DFT results

Within PBEsol, a cobalt atom occupying an arsenic lattice site (5-fold site) in Y2Ni4GeAs3 (P-4m2, No. 115) (16.7% Co substitution) is found to have a lattice parameter along the a axis of 4.021 Å, a unit-cell parameter c of 9.512 Å, an average distance from the dopant site to its 5 nearest neighbors of 2.332 Å and an atomic volume change ΔΩ/Ω0 of -0.459 %. Within r2SCAN, a silicon atom occupying an aluminum lattice site (site 2 of 2) in Ga2Al2As3Sb (P3m1, No. 156) (substituted fraction x = 1/8) is found to have a lattice parameter along the a axis of 4.094 Å, a unit-cell parameter c of 13.38 Å, an average distance from the dopant site to its 4 nearest neighbors of 2.447 Å and an atomic volume change ΔΩ/Ω0 of -0.030 %. YPdAs2(101) surface (P4/nmm, No. 129) (thickness t = 11.1 Å) was studied in MACE-MPA-0 (machine-learned potential) (remark: doubtful: the cells may differ in a second way, such as a distortion that only some of them made, so their differences needn't come from the stated change), where its surface energy σ equals 0.84 J/m2. Cs2CuMnCl6 (I4/mmm, No. 139) was studied in EV93, where its magnetization M equals 0.40 μ_B/atom.